First-principles data

LaYAl2O6 (space group R32) / PBEsol / lattice parameter a: 5.309 angstrom / c-axis lattice parameter: 12.85 angstrom / mass density: 5.998 g/cm3 / avg. NN distance r_NN: 1.983 angstrom / distance from yttrium to the closest atom in its first coordination shell: 2.275 angstrom / maximum first-shell Y–neighbour separation r_max: 2.275 angstrom
FePtPd2Ni4 (space group Pmm2) / PBEsol / lattice parameter a: 3.693 angstrom / lattice parameter b: 3.711 angstrom / c-axis lattice parameter: 7.160 angstrom / mass density: 11.82 g/cm3 / avg. NN distance r_NN: 2.503 angstrom / distance from platinum to the closest atom in its first coordination shell: 2.607 angstrom
tetragonal FeRuV₂ (space group P4/mmm) / PBEsol / lattice parameter a: 2.931 angstrom / c-axis lattice parameter: 5.788 angstrom / mass density: 8.645 g/cm3 / avg. NN distance r_NN: 2.505 angstrom
orthorhombic PbSiCSn (space group Pmm2) / rev-vdW-DF2 / lattice parameter a: 3.130 angstrom / lattice parameter b: 3.412 angstrom / c-axis lattice parameter: 8.494 angstrom / mass density: 6.701 g/cm3 / avg. NN distance r_NN: 2.216 angstrom / distance from silicon to the closest atom in its first coordination shell: 1.835 angstrom
cubic iron platinum (space group Pm3̄m) / PBEsol (remark: not the ground state) / lattice parameter a: 3.020 angstrom / mass density: 15.12 g/cm3 / avg. NN distance r_NN: 2.616 angstrom / minimum Pt–neighbor distance d_min: 2.616 angstrom; vs experiment: FePt (tetraferroplatinum, P4/mmm): density = 15.07 g/cm³
monoclinic Ge₇Si (space group C2/m) / PBEsol / lattice parameter a: 11.28 angstrom / lattice parameter b: 7.995 angstrom / c-axis lattice parameter: 8.004 angstrom / mass density: 4.936 g/cm3 / avg. NN distance r_NN: 2.427 angstrom / lattice angle β of the conventional cell: 90.00 degrees
MgMn3S4 (space group P-3m1), at 1.5 GPa / PBE / lattice parameter a: 3.583 angstrom / c-axis lattice parameter: 11.98 angstrom / mass density: 3.958 g/cm3 / avg. NN distance r_NN: 2.547 angstrom / average of the 6 shortest interatomic distances from the Mg site: 2.583 angstrom
orthorhombic H₂Mg₂SiO₅ (space group Imm2), +2% equibiaxial strain in (001) / r2SCAN / lattice parameter a: 8.639 angstrom / lattice parameter b: 10.94 angstrom / c-axis lattice parameter: 4.965 angstrom / mass density: 2.246 g/cm3 / avg. NN distance r_NN: 1.467 angstrom / distance from silicon to the closest atom in its first coordination shell: 1.621 angstrom
tetragonal Hf₄N₃ (space group I4/mmm), -1% equibiaxial strain in (001) / r2SCAN / lattice parameter a: 4.470 angstrom / c-axis lattice parameter: 9.152 angstrom / mass density: 13.73 g/cm3 / avg. NN distance r_NN: 2.217 angstrom / distance from hafnium to the closest atom in its first coordination shell: 2.193 angstrom / maximum first-shell Hf–neighbour separation r_max: 2.288 angstrom
VMoGeSi3 (space group Amm2), at 1.5 GPa / r2SCAN / lattice parameter a: 4.511 angstrom / lattice parameter b: 4.517 angstrom / c-axis lattice parameter: 7.858 angstrom / mass density: 6.301 g/cm3 / avg. NN distance r_NN: 2.570 angstrom / distance from molybdenum to the closest atom in its first coordination shell: 2.572 angstrom
akimotoite (magnesium metasilicate) / LDA / lattice parameter a: 4.713 angstrom / c-axis lattice parameter: 13.43 angstrom / mass density: 3.871 g/cm3 / avg. NN distance r_NN: 1.804 angstrom; vs experiment: a = 4.735, c = 13.576 Å (akimotoite (ilmenite type), 298 K, after decompression from high-pressure run), density = 3.8 g/cm³ (akimotoite)
Ru2Rh3Co3 (space group P3m1) / PBEsol / lattice parameter a: 2.635 angstrom / c-axis lattice parameter: 16.65 angstrom / mass density: 11.40 g/cm3 / avg. NN distance r_NN: 2.555 angstrom / distance from cobalt to the closest atom in its first coordination shell: 2.526 angstrom / maximum first-shell Co–neighbour separation r_max: 2.635 angstrom